[optB88-vdW//rev-vdW-DF2] dissociation of RhH(PF₃)₄* into RhH(PF₃)₃* and PF₃* on the Rh(111) surface precovered with PF₃ at 1.9 nm⁻², periodic surface cell of 1.57 square nanometres (remark: the same calculation in rev-vdW-DF2 missed its lab check on clean surfaces' barriers): activation barrier relative to the adsorbed reactant = 0.03 eV, transition-state energy relative to the gas-phase reactant = -2.01 eV
[optB88-vdW//rev-vdW-DF2] reaction Mo((CH₃)₃CN)2(N(CH₃)₂)2* → Mo((CH₃)₃CN)2(N(CH₃)₂)* + N(CH₃)₂* on Mo(110) precovered with 11.4 Si per nm², periodic surface cell of 1.75 square nanometres (remark: the same calculation in rev-vdW-DF2 missed its lab check on clean surfaces' barriers; the surface itself rearranges): activation barrier relative to the adsorbed reactant = 0.71 eV, transition-state energy relative to the gas-phase reactant = -1.92 eV, TS energy shift, covered minus clean surface, gas-referenced = 2.08 eV
[r2SCAN+rVV10//rev-vdW-DF2] reaction Ir(hfac)(CO)2* → Ir(hfac)(CO)* + CO* on Ir(211) precovered with 1.1 hfac per nm², 1.82 nm² cell, hfac: hexafluoroacetylacetonate (remark: the same calculation in rev-vdW-DF2 missed its lab check on clean surfaces' barriers): activation barrier relative to the adsorbed reactant = 0.01 eV, transition-state energy relative to the gas-phase reactant = -4.72 eV, TS energy shift, covered minus clean surface, gas-referenced = 0.27 eV
[rev-vdW-DF2] reaction SiH3N(CH3)2* → N(CH3)2* + SiH3* on Ni/Si-terminated NiSi(111) precovered with 1.9 (EtCp) per nm², periodic surface cell of 1.54 square nanometres (remark: this method missed its lab check on clean surfaces' barriers): activation barrier relative to the adsorbed reactant = 0.27 eV